Within DFT-r2SCAN, the (010) surface plane of monoclinic ordered Ta₀.₅Nb₀.₅Al₃ (C2/m) (3.9-Å-thick slab) is found to have an electron work function of 4.27 eV.

Within vdW-DF2, a sheet of TiSSe (P63mc) (5 layers) is found to have an electron work function of 5.62 eV.

Within DFT-PBE, the neutral S vacancy in a sheet of HfSTe (cell size N_atoms = 36) (remark: doubtful) is found to have an electron work function of 4.65 eV.

A sheet of HfZrSn2Se8 was studied in DFT-PBEsol, where its electron work function equals 5.88 eV.

The (11-20) surface plane of hexagonal ordered NiP₀.₅As₀.₅ (P-6m2) (3.5-Å-thick slab) was studied in DFT-PBEsol, where its electron work function equals 4.81 eV.

Within DFT-PBE, the (010) surface plane of orthorhombic TiPdSi₂ (Pmn2₁) (11.8-Å-thick slab) is found to have an electron work function of 4.59 eV.

The (110) surface plane of tetragonal Si₂CGe (I-42d) (8.8-Å-thick slab) was studied in DFT-PBEsol, where its electron work function equals 4.72 eV.

The (10-10) surface plane of rhombohedral MgGeN₂ (magnesium germanium nitride) (R-3m) (4.3-Å-thick slab) was studied in HSE03, where its electron work function equals 5.04 eV.

The (11-20) surface plane of trigonal TaWC (P3m1) (7.7-Å-thick slab) was studied in DFT-PBE, where its electron work function equals 3.93 eV.

The (110) surface plane of B2 HfRu (9.1-Å-thick slab) was studied in DFT-PBE, where its electron work function equals 4.38 eV.

Within DFT-PBE, the (010) surface plane of monoclinic ordered ZrSi₀.₅Ge₀.₅ (P2₁/m) (3.9-Å-thick slab) is found to have an electron work function of 3.88 eV.

The (100) surface plane of orthorhombic ordered Ta₀.₅Nb₀.₅N (Imm2) (7.2-Å-thick slab) was studied in optB88-vdW, where its electron work function equals 5.00 eV.